When Mo₃SiGe₅ (space group C2) is calculated with MACE-MPA-0 (machine-learned potential), the B0 is 186 GPa. When a (110)-oriented surface of TiPdZn₂ (space group F-43m) (8.6-Å-thick slab) is calculated with hybrid DFT (HSE06) (remark: doubtful: it includes the strain energy of another functional's geometry), the surface energy per unit area is 1.59 J m-2. We ran DFT (PBEsol) on substitutional O on the C site in Ta₃Al₂C (space group P4₁32) (1-in-4 replacement) and found that its energy of substitution is -2.07 eV. When a neutral Lu monovacancy (site 4 of 4) in Sr₃Lu₄O₉ (space group R3) (32-atom supercell, elemental reference states) is calculated with PBEsol+D3(BJ) (remark: doubtful: it includes the strain energy of another functional's geometry), the defect formation enthalpy ΔHf is 12.39 eV. We ran PET-OMat-S (machine-learned potential) on LaScGa₂ (space group Fm-3m) and found that its cell volume per atom is 23.1 Å3/atom. When substitutional Si on the Ga site (site 3 of 3) in InGa₅As₆ (space group P-4m2) (1-in-20 replacement) is calculated with DFT (LDA) (remark: doubtful: it includes the strain energy of another functional's geometry), the energy of substitution is 1.20 eV. When a (11-20)-oriented surface of Cd₃HgS₂Te₂ (space group P3m1) (4.4-Å-thick slab) is calculated with DFT (r2SCAN), the surface energy per unit area is 0.19 J m-2. When a (101)-oriented surface of MoPt₃Cu₂ (space group P4/mmm) (10.7-Å-thick slab) is calculated with DFT (PBEsol), the workfunction is 5.15 eV. When PdTa₂Te₆ (space group C2/m) is calculated with hybrid DFT (HSE06), the average DOS within approximately ±0.4 eV of the Fermi level is 0.182 states/eV per atom. When Cd₄HgS₂Se₃ (space group R3m) is calculated with DFT (r2SCAN), the orientationally averaged effective hole mass (harmonic average) is 0.197 m0. When a (010)-oriented surface of InGa₂As₂Sb (space group Cm) (10.5-Å-thick slab) is calculated with DFT (PBEsol), the surface energy per unit area is 0.57 J m-2. When a (11-20)-oriented surface of MgHfAs₂ (space group R3m) (5.7-Å-thick slab) is calculated with hybrid DFT (HSE06), the calculated VBM–CBM gap is 0.35 eV. We ran DFT (r2SCAN) on a neutral In monovacancy (5-fold site) in a sheet of BiIn₃Te₆ (40-atom simulation cell) and found that its calculated energy separation between the highest filled and lowest empty states is 0.000 eV. We ran PBEsol+SOC on MgCr2Te4 (space group I41/amd) and found that its largest on-site spin moment is 3.021 Bohr magnetons and its maximum absolute site-resolved orbital moment m_orb is 0.024 Bohr magnetons. When SrTaNO₂ (space group I4cm) is calculated with TPSSh, the cell volume per atom is 13.2 Å3/atom. When Sc2ZrCo3 (space group P4/mmm) is calculated with DFT (PBEsol), the cell volume per atom is 15.0 Å3/atom. When a (110)-oriented surface of NaBaHgBi (space group F-43m) (14.1-Å-thick slab) is calculated with HISS+SOC, the calculated VBM–CBM gap is 0.39 eV. We ran PET-MAD-S 1.6 (machine-learned potential) on neutral antisite S on the Nb sublattice (13-fold site) in Nb₅S₂ (space group P-1) (Nb-rich limit, 28-atom supercell) and found that its defect formation enthalpy ΔHf is 2.17 eV. We ran MACE-MPA-0 (machine-learned potential) on substitutional Sb on the Bi site in Pd₃Bi₂S₂ (space group I2₁3) (1-in-8 replacement) and found that its energy of substitution is -0.04 eV. When a (110)-oriented surface of Cs₃H₂F (space group I4/mmm) (12.2-Å-thick slab) is calculated with DFT (PBEsol), the conduction band minimum below the vacuum level is 0.65 eV. We ran vdW-DF2 on a neutral Pt-on-Ti antisite in TiPt2S2Se4 (space group P-3m1) (36-atom cell) (remark: doubtful: the average over energy may be far from the value at the Fermi level itself, and can even change the other way) and found that its average DOS within approximately ±0.4 eV of the Fermi level is 0.282 states/eV per atom. When neutral antisite Li on the S sublattice in Li₂SO₄ (space group Cmcm) (42-atom simulation cell) is calculated with DFT (LDA), the total magnetization of the cell is 5 Bohr magnetons and the largest on-site spin moment is 1.341 Bohr magnetons. When a sheet of Al2Se3 (space group P3m1) (1 layer) is calculated with r2SCAN+rVV10 (remark: doubtful), the conduction band minimum below the vacuum level is 5.07 eV. When a neutral Ac monovacancy in a sheet of Ac₂SiBr₂ (35-atom simulation cell) is calculated with DFT (r2SCAN) (remark: doubtful), the workfunction is 4.71 eV. When MgCdAgCu (space group F222) is calculated with DFT (r2SCAN), the average DOS within approximately ±0.4 eV of the Fermi level is 0.264 states/eV per atom. When a neutral Ti monovacancy (site 2 of 2) in Ti₂Fe₂Rh₂GaAl (space group P-4m2) (32-atom simulation cell) is calculated with DFT (PBEsol) (remark: doubtful: the moment doesn't fit the electron count, so bands are partly filled on this k-mesh), the total magnetization of the cell is 2.889 Bohr magnetons and the largest on-site spin moment is 1.000 Bohr magnetons. We ran rVV10 on CrGaSe₃ (space group Cmc2₁) and found that its B0 is 41 GPa. When a (010)-oriented surface of YbBr₂ (space group Pbcn) (8.1-Å-thick slab) is calculated with DFT (r2SCAN), the conduction band minimum below the vacuum level is 2.47 eV. When a (010)-oriented surface of YMoN₃ (space group P2₁/m) (5.4-Å-thick slab) is calculated with DFT (PBEsol), the surface energy per unit area is 1.38 J m-2. We ran HISS on SrIn₅ (space group P6/mmm) and found that its calculated VBM–CBM gap is 0.00 eV. We ran PET-OMat-S (machine-learned potential) on neutral antisite Rh on the Zn sublattice (site 3 of 3) in ZrRh₃Zn₂ (space group P-3m1) (36-atom supercell, elemental reference states) and found that its defect formation enthalpy ΔHf is 1.63 eV. We ran DFT (r2SCAN) on K₂Sn₂S₅ (space group C2/c) and found that its a-axis lattice constant is 11.13 angstrom, its lattice parameter b is 7.835 angstrom and its c lattice constant is 11.68 angstrom.